With ωB97M-V/SMD//B3LYP-D4 with no outer waters, we obtain for [Co(C2H8N2)3]²⁺(aq) (octahedral, quartet, ligand bound by 6 amine N; ligand, in any protonation state: ethylenediamine) an IAO charge on Co of 1.32 e, a mean intrinsic atomic orbital charge per ethylenediamine ligand of 0.23 e, a q_IAO(most positive H) of 0.322 e and a net spin population (α − β) on Co of 2.74.